DFT results

Ba4GeSb4 (P42/nmc) was studied in r2SCAN+rVV10, where its mean Bader basin volume (Ba) equals 31.0 Å³, its mean Bader basin volume (Ge) equals 21.4 Å³ and its mean Bader basin volume (Sb) equals 52.4 Å³. Sr2MnS3 (Pnma) was studied in r2SCAN shifted to the HSE06 gap, where its refractive index at 589 nm (along a) equals 2.30, its refractive index at 589 nm (along b) equals 2.34 and its refractive index at 589 nm (along c) equals 2.29. Within r2SCAN+U, CoZnMgF6 (P-31c) is found to have a magnetic moment of 0.33 μB/atom. NiY2Ca (P4/mmm) was studied in DFT-r2SCAN, where its shear modulus equals 20.1 GPa, its Young's modulus equals 52.2 GPa, its Poisson ratio equals 0.30, its density equals 4.09 g/cm³, its hydrostatic bulk modulus equals 42.7 GPa and its universal anisotropy index equals 0.90.